Compound	Symmetry	System	Functional	Surface energy [J/m2]
cubic K2BiNbO6	Fm-3m, no. 225	(211) surface	r2SCAN meta-GGA	0.79